| crystal | space group | system | method | remark | result |
|---|---|---|---|---|---|
| AgLaMgSi2 | F222 | - | r2SCAN+SOC | - | volume 20 Å³/atom |
| SnAg5 | C2 | - | PET-OMAD-S (machine-learned potential) | without LO-TO splitting | highest zone-center phonon 160 cm-1 |
| CsRbYInO4 | P2/m | - | r2SCAN | - | density 5.924 g/cm³; mean distance to the nearest neighbour 2.442 Å; lattice constant a 5.935 Å; lattice constant b 3.452 Å; lattice constant c 6.956 Å; β of the conventional cell 107.1 ° |
| ordered Hf0.5Zr0.5N | P63/mmc | - | PBEsol | - | lowest optical phonon at the zone centre (negative if imaginary) 82.69 cm⁻¹; resistivity from phonons at 300 K (in the basal plane) 35.78 μΩ cm; resistivity from phonons at 300 K (along c) 13.71 μΩ cm; electron-phonon coupling constant λ 0.124; electrons' mean free path at 300 K 22.97 nm |
| Pd4Se | P-421c | +1.2% uniaxial strain parallel to [001] | PET-OMAD-S (machine-learned potential) | - | volume 15 Å³/atom |
| NbRh5 | Cmmm | +2.4% biaxial strain in the (001) plane, other dimensions held | MS1 | - | density of states within about 0.2 eV of the Fermi level 0.742 states/eV per atom |
| Al6AgCuTi4 | C2/m | - | r2SCAN | - | mean distance from Ag to its 12 nearest neighbours 2.808 Å; mean distance from Cu to its 12 nearest neighbours 2.789 Å |
| In2Ga2P3Bi | Cmm2 | - | PET-OMAD-S (machine-learned potential) | without LO-TO splitting | highest zone-center phonon 308 cm-1 |
| Mg2PbH6 | P4/mmm | - | HSE06 | without LO-TO splitting | highest zone-center phonon 1756 cm-1 |
| Ca3BN3 | P4/mmm | - | MACE-MPA-0 (machine-learned potential) | without LO-TO splitting | highest zone-center phonon 1707 cm-1 |
| Sr6GeO8 | Fm-3m | - | rigid-ion Morse (force field) | - | Poisson's ratio (Hill average) 0.254; longitudinal speed of sound in a polycrystal 5.399 km/s; transverse speed of sound in a polycrystal 3.101 km/s; elastic Debye temperature 399.0 K |
| AcAgOSe | P4/nmm | +1.5% biaxial strain in the (110) plane | PBEsol | without LO-TO splitting | highest zone-center phonon 414 cm-1 |
| Li2BaCaAs2 | P-3m1 | on the lattice of Li2BaCaP2 | MACE-MPA-0 (machine-learned potential) | without LO-TO splitting | highest zone-center phonon 409 cm-1 |
| ordered GeBiTe1.5Se1.5 | Cm | - | HSE06+D3(BJ) | doubtful: it includes the strain energy of another functional's geometry | energy of mixing from GeBiTe3 and GeBiSe3 in the P-31m structure 9.788 meV/atom |
| Ga2SbSe | P4/mmm | - | MACE-MPA-0 (machine-learned potential) | - | formation energy -0.2 eV/atom |
| AuLaO2 | R-3m | - | PET-OMAD-S (machine-learned potential) | - | volume 19 Å³/atom |